{"formula": "TaPd₆Sn", "sg": "P4/mmm", "xc": "MACE-MPA-0 (machine-learned potential)", "mean atomic volume [Å³ per atom]": 16.1}
{"formula": "FrScSe₂", "sg": "P6₃/mmc", "xc": "HSE", "mean atomic volume [Å³ per atom]": 29.9}
{"formula": "ordered Sc₀.₅In₀.₂₅Ga₀.₂₅N", "sg": "P3m1", "case": "-0.8% axial strain in the [0001] direction", "xc": "GGA-PBEsol", "mean atomic volume [Å³ per atom]": 13.7}
{"formula": "Sc₂Se₂Te", "sg": "Immm", "xc": "mBEEF", "mean atomic volume [Å³ per atom]": 27.7}
{"formula": "ScIr₂Ga₄", "sg": "R3̄m", "xc": "r²SCAN", "mean atomic volume [Å³ per atom]": 16.0}
{"formula": "Hf₅Ta", "sg": "P6̄2m", "xc": "PET-OMat-S (machine-learned potential)", "mean atomic volume [Å³ per atom]": 21.7}
{"formula": "Ag3Al", "sg": "Imm2", "xc": "GGA-PBEsol", "mean atomic volume [Å³ per atom]": 16.2}
{"formula": "SnGe6Pb", "sg": "R3m", "xc": "HSE", "mean atomic volume [Å³ per atom]": 26.5}